{"formula": "WSi₂ (tungsten silicide)", "sg": "I4/mmm", "case": "freestanding 3.12-nm-thick (001)-oriented thin film, 24 atomic layers, Si termination top and bottom, bulk-truncated d_12(Si–W) = 1.29 Å", "xc": "PBEsol + non-self-consistent spin-orbit coupling on rescaled r2SCAN geometries", "DOS at E_F [states/(eV atom)]": 0.206}
{"formula": "HfN (hafnium nitride)", "sg": "Fm3̄m", "case": "freestanding 1.8-nm-thick (100)-oriented thin film, 8-layer slab", "xc": "r²SCAN", "DOS at E_F [states/(eV atom)]": 0.268}
{"formula": "Ta", "sg": "Im3̄m", "case": "unsupported nanowire of diameter 1.54 nm with its axis along [110], made, 48 atoms per unit cell", "xc": "r²SCAN", "remark": "magnetic here, unlike the bulk, perhaps spuriously; functionals differ widely on its moments", "DOS at E_F [states/(eV atom)]": 0.982}
{"formula": "RhSi", "sg": "Pnma", "case": "free-standing 0.93 nm thick (010) film, 6 atomic layers", "xc": "RPBE on rescaled r2SCAN geometries", "DOS at E_F [states/(eV atom)]": 0.395}
{"formula": "Ni-Al compound NiAl", "sg": "Pm3̄m", "case": "randomly distributed substitutional V on Al sites, defect site fraction 11.8/100 overall, 24% on Al sites, spin-polarized with FM initial guess", "xc": "LDA on PBEsol geometries", "DOS at E_F [states/(eV atom)]": 0.69}
{"formula": "OsSi", "sg": "Pm-3m", "case": "free-standing 0.44 nm thick (100) film, 3 atomic layers, both faces Si-terminated", "xc": "r²SCAN", "DOS at E_F [states/(eV atom)]": 0.367}
{"formula": "Zr-Al compound Zr₃Al", "sg": "Pm3̄m", "case": "randomly distributed Al vacancies, 5.8 defects per 100 lattice sites, i.e. 23% of the Al sublattice", "xc": "PBEsol", "DOS at E_F [states/(eV atom)]": 0.80}
{"formula": "Al3Hf", "sg": "I4/mmm", "case": "free-standing 0.48 nm diameter [110] nanowire, D022 structure, 6 atoms per repeat, as Al4Hf2", "xc": "r²SCAN", "remark": "partly reconstructed from the ideal cut; magnetic here, unlike the bulk, perhaps spuriously; another spin state competes", "DOS at E_F [states/(eV atom)]": 0.357}
{"formula": "Rh", "sg": "Fm3̄m", "case": "freestanding 2.96-nm-thick (110)-oriented thin film, 22-layer slab", "xc": "RPBE on rescaled r2SCAN geometries", "remark": "functionals differ widely on its moments", "DOS at E_F [states/(eV atom)]": 1.53}
{"formula": "amorphous Co₅₀Ta₅₀ (a-Co₅₀Ta₅₀)", "case": "melt-and-quench model, FM starting guess for the moments", "xc": "PBEsol", "remark": "a learned potential made the glass", "DOS at E_F [states/(eV atom)]": 0.98}
{"formula": "Nb3Al", "sg": "Pm-3n", "case": "antisite disorder, long-range order parameter 0.75, where 1 is ordered and 0 random", "xc": "PBEsol", "DOS at E_F [states/(eV atom)]": 1.0, "per-atom energy increase over the pristine crystal [eV/atom]": 0.012}
{"formula": "Cu-Al compound Cu₂Al₃", "sg": "P3̄m1", "case": "randomly distributed substitutional Al on Cu sites, 6.0 defects per 100 lattice sites, i.e. 15% of the Cu sublattice", "xc": "PBEsol", "remark": "a cell changed shape, which a film might not allow; it may no longer have this structure", "DOS at E_F [states/(eV atom)]": 0.30}
{"formula": "Ru-Al compound RuAl", "sg": "Pm3̄m", "case": "randomly distributed substitutional Ti on Al sites, 11.8 defects per 100 lattice sites, i.e. 24% of the Al sublattice", "xc": "r2SCAN on PBEsol geometries", "DOS at E_F [states/(eV atom)]": 0.70}
{"formula": "Co", "sg": "P6₃/mmc", "case": "freestanding 1.7-nm-thick (101̄0)-oriented thin film, slab of 16 atomic layers cleaved to leave Co 0.71 Å above the underlying plane on each face", "xc": "RPBE on rescaled PBEsol geometries", "DOS at E_F [states/(eV atom)]": 0.955}
{"formula": "Pt-Al compound Pt₂Al₃", "sg": "P3̄m1", "case": "freestanding 0.8-nm-thick (101̄0)-oriented thin film, 7 atomic layers, symmetric Al termination", "xc": "r²SCAN", "DOS at E_F [states/(eV atom)]": 0.117}
{"formula": "Al", "sg": "Fm3̄m", "case": "randomly distributed substitutional Ar on Al sites, 2.9 defects per 100 lattice sites", "xc": "PBEsol", "remark": "many defects may have changed form on relaxing", "DOS at E_F [states/(eV atom)]": 0.42}
{"formula": "NbAs (niobium arsenide)", "sg": "I4₁md", "case": "freestanding 0.68-nm-thick (112)-oriented thin film, thickness: 6 atomic layers, termination: asymmetric (Nb on top), adsorbate: O (ordered, top side only), coverage: 3.2 atoms/nm²", "xc": "RPBE on rescaled r2SCAN geometries", "remark": "functionals differ widely on its moments; another spin state competes", "Fermi-level DOS normalized per conductor atom [states/(eV atom)]": 0.778}
{"formula": "Al3Sc", "sg": "Pm-3m", "case": "randomly placed Ru atoms on Al sites, 5.8 per 100 lattice sites, or 8% of the Al sites", "xc": "PBEsol", "DOS at E_F [states/(eV atom)]": 0.42}
{"formula": "Cu-Al compound CuAl₂", "sg": "I4/mcm", "case": "randomly distributed substitutional Nb on Al sites, 11.9 defects per 100 lattice sites, i.e. 18% of the Al sublattice", "xc": "PBEsol", "DOS at E_F [states/(eV atom)]": 0.42}
{"formula": "TiN (titanium nitride)", "sg": "Fm3̄m", "case": "randomly distributed substitutional B on N sites, 2.9 defects per 100 lattice sites, i.e. 6% of the N sublattice", "xc": "LDA on PBEsol geometries", "DOS at E_F [states/(eV atom)]": 0.39}
{"formula": "Ru-Al compound Ru₂Al₃", "sg": "I4/mmm", "case": "freestanding 0.71-nm-thick (001)-oriented thin film, 5 atomic layers, Al termination top and bottom, bulk-truncated d_12(Al–Ru) = 1.26 Å", "xc": "PBEsol + non-self-consistent spin-orbit coupling on rescaled r2SCAN geometries", "DOS at E_F [states/(eV atom)]": 0.181}
{"formula": "Y-Al compound YAl", "sg": "Cmcm", "case": "randomly distributed Al vacancies, 6.2 defects per 100 lattice sites, i.e. 12% of the Al sublattice", "xc": "LDA on PBEsol geometries", "remark": "even the perfect host changes shape in PBEsol, so it may not keep this structure; many defects may have changed form on relaxing; a cell changed shape, which a film might not allow; not fully relaxed", "DOS at E_F [states/(eV atom)]": 1.0}
{"formula": "Ru", "sg": "P6₃/mmc", "case": "randomly distributed substitutional Br on Ru sites, 3.1 defects per 100 lattice sites", "xc": "PBEsol", "DOS at E_F [states/(eV atom)]": 0.82}
{"formula": "Re", "sg": "P63/mmc", "case": "free-standing 0.56 nm diameter [10-10] nanowire, 8 atoms per repeat", "xc": "PBEsol on rescaled r2SCAN geometries", "DOS at E_F [states/(eV atom)]": 1.12}